Calculated properties

* ordered CdTe0.75Se0.25 (Pmm2, orthorhombic), neutral point defect V_Cd, under Cd-rich growth conditions, 1a site at x = 0, y = 0, z = 0: r²SCAN+rVV10 unrelaxed formation energy 3.27 eV, change of net moment 0.0 μB
* Al3 Fe2 Si1 (Fd-3m, cubic), neutral point defect V_Fe, iron-rich environment: DFT (r2SCAN) unrelaxed formation energy 1.20 eV, change of net moment 2.7 μB
* Ba1 O4 Y2 (Pnma, orthorhombic), neutral point defect V_Ba, barium-rich environment: DFT (r2SCAN) unrelaxed formation energy 9.57 eV
* Mo2 O8 Zr1 (P-3m1, trigonal), neutral point defect V_Mo, molybdenum-rich environment: r²SCAN+rVV10 unrelaxed formation energy 18.15 eV, change of net moment 0.0 μB
* ordered InSb0.5As0.5 (I-42d, tetragonal), neutral point defect V_In, indium-rich environment: r²SCAN+rVV10 unrelaxed formation energy 3.71 eV
* Ca1 O4 Y2 (Fd-3m, cubic), neutral point defect V_Ca, calcium-rich environment: DFT (r2SCAN) unrelaxed formation energy 11.01 eV, change of net moment 2 μB
* zinc-blende CoN, neutral point defect V_Co, cobalt-rich environment: DFT (r2SCAN) unrelaxed formation energy 3.24 eV, change of net moment 0.6 μB
* BaZnGe (P63/mmc), neutral Zn vacancy, Zn-rich: DFT (r2SCAN) unrelaxed formation energy 1.51 eV
* Hf1 Re1 Si1 (P-62m, hexagonal), neutral point defect V_Re, rhenium-rich environment: DFT (r2SCAN) unrelaxed formation energy 2.88 eV, change of net moment 0.0 μB
* In1 Pd2 Y2 (P4/mbm, tetragonal), neutral point defect V_Y, yttrium-rich environment: DFT (r2SCAN) unrelaxed formation energy 3.55 eV, change of net moment 0.0 μB
* Hf1 S2 (R-3m, rhombohedral), neutral point defect V_S, sulfur-rich environment: r²SCAN+rVV10 unrelaxed formation energy 4.62 eV, change of net moment 0.0 μB
* Fe1 Ge3 Pr1 (I4mm, tetragonal), neutral point defect V_Pr, praseodymium-rich environment: DFT (r2SCAN) unrelaxed formation energy 4.47 eV, change of net moment without 4f moments 0.4 μB